2H-tungsten diselenide, point defect Ga_W
functional: r2SCAN+rVV10 with HSE06 band edges
remark: such peaks were too low in GaN; this method missed its lab check on levels
emission peak if radiative (electron capture at charge 0): 0.84 eV

substitutional Sn on an Zn site with added H near the amorphous Al2O3/amorphous InGaZn4O7 interface, in the amorphous InGaZn4O7, 0.3 Å away from interface 1
functional: r2SCAN meta-GGA
remark: one site in one model; a metastable level in HSE06; the glass itself may hold the carrier; the same calculation in HSE06 missed its lab check
transition level above valence band of amorphous InGaZn4O7 (+2/+1): 0.64 eV

first intermediate in the aqueous cleavage of the Sn-O bond of Sn(OH)3-OSi(OH)3 (a cluster model of a silicate of Sn) by HF with H3O⁺, 3 further explicit waters, etchant at 1 mol/L, its parts already together, a path on which the metal first binds the new group; at this point: with the bond whole and a new group other than water on the metal
functional: B3LYP-D4/C-PCM
Sn-O distance (bond to the leaving group): 1.993 Å
Sn-F distance (new bond): 2.018 Å
angle between the new bond and the bond to the leaving group: 91 degrees

nitrogen incorporated in place of oxygen in an amorphous oxide of In, Ga and Zn in the atomic ratio 1:1:2, O site with bonds of 1.92 Å to Ga, 1.94 and 2.03 Å to Zn and 2.20 Å to In before substitution
functional: HSE06 (relaxed in HSE06)
remark: a learned potential made the glass; not checked against measurements, and a related check on crystals missed; one site in one model
transition level below conduction band (+1/0): 0.98 eV
transition level below conduction band (0/-1): 1.09 eV
transition level above valence band (+1/-1): 1.47 eV
transition level above valence band (+1/0): 1.53 eV
transition level above valence band (0/-1): 1.42 eV

aqueous conversion of [Co(NO3)(H2O)5]⁺ (octahedral, quartet, ligand bound by 1 O) to [Co(NO3)(H2O)4]⁺ (octahedral, quartet, ligand bound by 2 O), balanced by liquid water; ligand, in any protonation state: nitrate
functional: LC-ωPBE-D3(BJ)/SMD//B3LYP-D4 with no outer waters
remark: not checked against measurements
standard Gibbs energy change at 25 °C: 0.3 kJ/mol

low-density non-crystalline InGaZnO4 (mass density 4.75 g/cm³), Zn atom (neighbours O at 1.90, 1.94, 1.95 and 2.25 Å; nearest metal Ga at 3.06 Å; 2.4 Å from the defect) at interstitial H (charge +1; as a hydroxyl; nearest metals Zn at 2.4 Å, Zn at 2.4 Å, Ga at 2.7 Å, In at 2.9 Å and Zn at 3.4 Å)
functional: LAK on r2SCAN geometries
remark: such values missed their lab check; a learned potential made the glass
quadrupole coupling C_Q of ⁶⁷Zn: 28.4 MHz
field-gradient asymmetry η: 0.40

an isolated pair of neutral K and Kr atoms, lowest electronic state found, spin-unrestricted
functional: scalar-relativistic r2SCAN
expectation value of S² (0.6 Å apart): 0.75
expectation value of S² (0.7 Å apart): 0.75
expectation value of S² (0.8 Å apart): 0.75
expectation value of S² (0.9 Å apart): 0.75
expectation value of S² (1 Å apart): 3.75
expectation value of S² (1.1 Å apart): 3.75

gas-phase dissociative electron attachment e⁻ + TiCp(NMe2) → Ti(NMe2) + Cp⁻
functional: PBE0-D3(BJ)//ωB97X-D3(BJ)
remark: not checked against measurements; a ground state's spin is unsure
thermochemical threshold energy at 0 K: 2.52 eV

the reaction cyclo[C(CH2CH3)(O)CHCHCHCH]* → (EtCp)* + O* on Ir(211)
functional: r2SCAN+rVV10//rev-vdW-DF2
remark: the same calculation in rev-vdW-DF2 missed its lab check
activation barrier from the adsorbed reactant: 1.05 eV

α-cristobalite SiO2(101) with 4.9 single silanols per nm², band of the O-H stretch of hydrogen-bonded OH bonded to Si (one mode per cell) at the reacting site after the step O-H* + Ru(EtCp)(dmpd) → O-Ru(EtCp)* + Hdmpd (dmpd = 2,4-dimethylpentadienyl), 1.6 nm² cell
functional: rev-vdW-DF2
remark: such values missed their lab check in r2SCAN+rVV10; the product may have lower forms
harmonic wavenumber: 3341 cm-1

amorphous In-Ga-Zn-O (In:Ga:Zn = 3:1:2), O atom (bonded to 2 In and 2 Zn at 1.93 to 2.22 Å), pristine, quenched model 2
functional: r2SCAN meta-GGA
remark: such values missed their lab check; a learned potential made the glass
quadrupole coupling C_Q of ¹⁷O: 3.45 MHz
field-gradient asymmetry η: 0.31

polar orthorhombic Hf0.5Zr0.5O2 (space group 29) with a cation-site Ce fraction of 6.25%, biaxially strained (+2%) (111) film, one Hf15Zr15Ce2O64 special quasi-random supercell, monodomain state, direction 1 the long axis and direction 3 the polar axis, with P measured from fluorite
functional: r2SCAN+rVV10
clamped-ion piezoelectric constant e33: 0.62 C/m²
internal-strain part of the piezoelectric constant e33: -2.15 C/m²
clamped-ion elastic constant C33: 412 GPa

gas-phase dissociation MoOCl(NMe2)⁺ → MoOCl⁺ + NMe2
functional: ωB97M-V//ωB97X-D3(BJ)
remark: not checked against measurements
dissociation energy at 0 K: 4.08 eV

surface reaction SiO(ads) → O(ads) + Si(ads) on Si-terminated t-WSi2(112), t = tetragonal
functional: harmonic transition-state theory on RPBE//rev-vdW-DF2
remark: the surface itself rearranges
log10 of the backward rate constant in s⁻¹ (300 °C, per site at unit coverages): 9.7

the reaction Ti(CH3)2Cp2* → Ti(CH2)(CH3)Cp2* + H* on Si-terminated C49-TiSi2(021) (axes a < c < b)
functional: optB88-vdW//rev-vdW-DF2
remark: the same calculation in rev-vdW-DF2 missed its lab check
activation barrier from the adsorbed reactant: 1.29 eV
energy of the transition state relative to the gas-phase reactant: -0.01 eV

the reaction TiNCl3* → TiNCl2* + Cl* on N/Ti-terminated TiN(100)
functional: rev-vdW-DF2
remark: this method puts whole depositions too far uphill
reaction energy (each species adsorbed separately): 0.31 eV

clean NiSi(010) surface (indexed in Pnma with b as the shortest axis), Si atom (bonded to 2 H and 2 N, and to 2 Ni of the surface) of intact adsorbed SiH2(NMe2)2, at a coverage of 0.89/nm²
functional: PBEsol ΔSCF on r2SCAN+rVV10 geometries
remark: its lab check passed, but had no case like this; the thin slab distorts; the surface is metastable, as it has a lower form
core-level Si 2p3/2 binding energy (from the Fermi level, calibrated to one measured line): 101.09 eV
core-level Si 2p3/2 binding-energy shift (relative to the substrate's own line): 1.32 eV

the aqueous cleavage of the Si-N bond of Si(OH)2-NH in the ring Si(OH)2NH(SiH2NH) (a cluster model of silicon nitride) by F⁻, 3 further explicit waters, etchant at 1 mol/L, associative path
functional: ωB97M-V/C-PCM//B3LYP-D4
remark: this method missed its lab check; ωB97M-V's Si-N barriers are far below those from measured etch rates
Gibbs energy barrier at 25 °C (largest rise from the reactants or any minimum reached first): 36.3 kJ/mol
log10 of the Eyring rate per bond in s⁻¹ (25 °C, 1 mol/L of etchant): 6.4

a free-standing (011) film of 3 cation layers cut from monoclinic (P21/c) ZrO2, bare
functional: HSE06 on r2SCAN+rVV10 geometries
remark: not checked against measurements; the k-mesh can miss a band edge
ionisation energy (face with the higher vacuum level): 7.85 eV
ionisation energy (face with the lower vacuum level): 7.16 eV
electron affinity (face with the higher vacuum level): 2.98 eV
electron affinity (face with the lower vacuum level): 2.28 eV
calculated band gap (counting any surface states): 4.87 eV

Ga3Au6Sr2 (R-3c, #167), cell and coordinates from the r²SCAN meta-GGA
functional: DFT (PBEsol)
mean Fermi velocity: 6.07 ×10⁵ m/s

OCH(O)NCHO adsorbed on Cu(111)
functional: rev-vdW-DF2
shortest bond from adsorbate O to surface Cu: 1.99 Å
shortest bond from adsorbate N to surface Cu: 1.92 Å
longest O-C bond length within the adsorbate: 1.42 Å
longest C-H bond length within the adsorbate: 1.11 Å
longest C-N bond length within the adsorbate: 1.45 Å

gaseous MgCl(NHtBu)⁻, doublet, anion of: (tert-butylamido)chloromagnesium
functional: ωB97X-D3(BJ)
Mg-Cl distance: 2.316 Å
Mg-N distance: 1.957 Å
Cl-Mg-N angle: 123 degrees

*CHC + *O → *C2 + *OH on Rh(111)
functional: r2SCAN+rVV10//rev-vdW-DF2
remark: not checked against measurements; the slab's lower magnetic state isn't used
reaction energy (each species adsorbed separately): 0.78 eV

the gas-phase dissociative electron attachment e⁻ + Au(OH) → Au + OH⁻
functional: CCSD(T)//ωB97X-D3(BJ)
remark: not checked against measurements
thermochemical threshold energy at 0 K: 0.60 eV